Simulation summary

Formula & Space group & System & experimental value & Method & Remark & Result \\
\hline
Ge2 Ni3 Zr1 & P6$_{3}$/mmc & - & - & MACE-MPA-0 (machine-learned potential) & - & mean atomic volume 13.8 Å^3/atom \\
V2NbMoTe8 & Pmm2 & neutral V interstitial, 24-atom cell & - & rVV10 & doubtful & density of electronic states g(E) within roughly 0.4 eV on either side of the Fermi level 0.631 states/eV per atom; spin polarisation of the electronic states near the Fermi level -21.97 %; cell spin magnetic moment 2.727 Bohr magnetons; maximum site-projected spin moment 1.137 Bohr magnetons \\
Ga2 In3 P1 Sb4 & Imm2 & arsenic atom occupying an antimony lattice site (site 1 of 4), 1 in every 12 substituted & - & DFT (r2SCAN) & - & substitution energy -0.24 eV \\
BiSb3Te3S3 & Pm & - & - & DFT-PBEsol & - & electron effective mass 0.17 m0 \\
As9 Ga3 La6 Pt1 Rh11 & C222 & - & - & DFT (r2SCAN) & - & density of electronic states g(E) within roughly 0.4 eV on either side of the Fermi level 0.636 states/eV per atom \\
In3 Sc2 Te6 Y1 & C2/m & - & - & DFT-PBEsol & - & calculated HOMO-LUMO energy gap ΔE$_{HL}$ 0.000 eV \\
Ge2 Sr1 & Pnma & neutral argon interstitial, 24-atom simulation cell, Ge-rich chemical potentials & - & DFT (r2SCAN) & doubtful & ΔE$_{f}$ 3.45 eV \\
RhInBi & F-43m & - & - & MACE-MPA-0 (machine-learned potential) & - & Hill-averaged shear modulus G$_{H}$ 20.77 GPa; Young's modulus E in the Hill approximation 56.21 GPa; C11 98.88 GPa; C12 46.34 GPa; C44 17.73 GPa; Hill-averaged Poisson ratio 0.353 \\
Be1 Se3 Te2 Zn4 & Imm2 & - & - & DD-r²SCANH & - & calculated largest eigenvalue gap in the neighborhood of the Fermi level 2.561 eV; calculated HOMO-LUMO energy gap ΔE$_{HL}$ 2.561 eV \\
Al3 Cu8 Ru1 & P3m1 & neutral ruthenium-on-copper antisite defect (site 1 of 8), calculated in a cell of 36 atoms & - & DFT-PBEsol & - & density of electronic states g(E) within roughly 0.4 eV on either side of the Fermi level 0.406 states/eV per atom \\
IrAl3 & Cmcm & - & - & DFT-PBEsol & - & density of electronic states g(E) within roughly 0.2 eV on either side of the Fermi level 0.223 states/eV per atom \\
In3GaSb4 & I-42m & neutral In vacancy (site 2 of 2), 40-atom cell, from the pure elements & - & PET-OMat-S (machine-learned potential) & - & ΔE$_{f}$ 1.95 eV \\
Au3Sb2 & R-3m & - & - & DFT (r2SCAN) & - & density of electronic states g(E) within roughly 0.2 eV on either side of the Fermi level 0.415 states/eV per atom \\
HfS2 & R-3m & sheet, 3 layers & bulk HfS2 (P-3m1): band gap = 1.96 eV (indirect) & HSE06+D3 & - & calculated VBM–CBM gap 1.94 eV \\
BaYBi & I4/mmm & (100) surface, 4.9 Å film & - & DFT (LDA) & - & density of electronic states g(E) within roughly 0.2 eV on either side of the Fermi level 1.956 states/eV per atom \\
Rh5Co7 & P3m1 & - & - & PBEsol+SOC & - & density of electronic states g(E) within roughly 0.4 eV on either side of the Fermi level 1.237 states/eV per atom; maximum site-projected spin moment 1.881 Bohr magnetons; largest single-atom μ$_{orb}$ (magnitude) 0.096 Bohr magnetons \\